Calculated properties

Compound & Symmetry & System & Method & Result \\
\hline
CuAu-ordered Ga0.5Al0.5As & - & vanadium on the Ga site, ordered alloy & HSE06 & closest vanadium–arsenic distance, charge state -1 2.51 angstrom; V dopant offset from the lattice site at q = -1 0.13 angstrom \\
ordered In0.75Al0.25As & P-43m & vanadium on the In site, ordered alloy & DD-RSH-CAM & closest vanadium–arsenic distance, charge state 0 2.51 angstrom; V dopant offset from the lattice site at q = 0 0.01 angstrom; closest vanadium–arsenic distance, charge state -1 2.58 angstrom; V dopant offset from the lattice site at q = -1 0.16 angstrom \\